First-principles data

- polar orthorhombic (Pca21) Hf0.25Zr0.75O2 with Sc on 12.5% of the cation sites and compensating vacancies on 3.12% of the O sites, σ = 0, Zr21Hf7Sc4O62 SQS (one configuration), monodomain, direction 1 = longest axis, direction 3 = +P defined from the fluorite structure: DFT-LDA (remark: not checked against measurements; the polar phase is strongly distorted; functionals disagree widely) piezoelectric charge constant d33 -0.1 pm/V, piezoelectric strain coefficient d33,f of a laterally clamped film, along c 0.08 pm/V